Task: estimate the transition-state theory on r2SCAN+rVV10 result for the reaction [C2H5S2]* + Ru(tmm)(CO)3 → [C2H5S2]Ru(tmm)(CO)2* + CO (Ru(tmm)(CO)3 = tricarbonyl(trimethylenemethane)ruthenium) at a full inhibitor layer of 1,2-ethanedithiol (bound by ethanedithiol → C2H5S2* + ½ H2; 3.4 per nm²), less one molecule per cell, on bare TiN(100) (1.78 nm² cell, gas at 10 Pa) (remark: not checked against measurements; a higher saddle may lie on the way; an unconfirmed saddle; other bonds change too; the reference layer relaxed to a lower form; with estimated vibrations).
Answer: log k_b (base 10, backward reaction, s⁻¹) at 250 °C 3.0

Q: What does transition-state theory on r2SCAN+rVV10 give for the reaction C2H5S2* → C2H5S* + S* at a full inhibitor layer of 1,2-ethanedithiol (bound by ethanedithiol → C2H5S2* + ½ H2; 3.4 per nm²) on clean W(110) surface (1.48 nm² cell) (remark: this method missed its lab check on layers' densities and losses; the products may lie far above their lowest places; with estimated vibrations)?
A: The log k_b (base 10, backward reaction, s⁻¹) at 250 °C is 3.1.

Q: What does transition-state theory on optB88-vdW//r2SCAN+rVV10 give for the reaction Ru(tmm)(CO)3 → C7H5O3Ru* + H* (by C-H scission; Ru(tmm)(CO)3 = tricarbonyl(trimethylenemethane)ruthenium) at a full inhibitor layer of p-toluidine (bound by toluidine → C7H8N* + ½ H2; 1.9 per nm²) on clean Ru(0001) surface (1.57 nm² cell, gas at 10 Pa) (remark: not checked against measurements; no path to this product was searched; the inhibitors move aside, over an unknown barrier; with estimated vibrations)?
A: The log k_b (base 10, backward reaction, s⁻¹) at 250 °C is -12.1.

Q: What does transition-state theory on rev-vdW-DF2//r2SCAN+rVV10 give for the reaction C4H11O3Si* + H2 → Si(nBu)(OH)3 + H* at a full inhibitor layer of butyltrihydroxysilane (bound by Si(nBu)(OH)3 → SiC4H11O3* + ½ H2; 5.4 per nm²) on bare Cu(111) (1.48 nm² cell, gas at 10 Pa) (remark: r2SCAN+rVV10 missed its lab check on layers' densities and losses; may be too slow, as its settled product isn't used; the reference surface relaxed to a lower form; the saddle may be that of another motion; the top comes before the co-reactant splits)?
A: The log k_b (base 10, backward reaction, s⁻¹) at 250 °C is 5.4 and the log10 of the probability of reaction per gas-surface collision at 250 °C is -15.4.

Q: What does transition-state theory on rev-vdW-DF2//r2SCAN+rVV10 give for the reaction ZnEt2 → C4H9Zn* + H* (by C-H scission; ZnEt2 = diethylzinc) at a full inhibitor layer of butanethiol (bound by BuSH → C4H9S* + ½ H2; 5.9 per nm²) on clean Mo(110) surface (1.54 nm² cell, gas at 10 Pa) (remark: not checked against measurements; from a constrained structure, not a true saddle; other bonds change too; the inhibitors move aside, over an unknown barrier; the top may be a constrained point on the way into the layer; with estimated vibrations)?
A: The log k_b (base 10, backward reaction, s⁻¹) at 250 °C is -2.0.

Task: estimate the transition-state theory on rev-vdW-DF2//r2SCAN+rVV10 result for the reaction Ru(tmm)(CO)3 → RuC7H6O3* (in which its C bonds to the surface's O; Ru(tmm)(CO)3 = tricarbonyl(trimethylenemethane)ruthenium) on adsorbate-free amorphous HfO₂ (1.19 nm² cell, gas at 10 Pa) (remark: this method missed its lab check on sticking probabilities; one patch of a glass that a learned potential made).
Answer: log k_b (base 10, backward reaction, s⁻¹) at 250 °C 8.9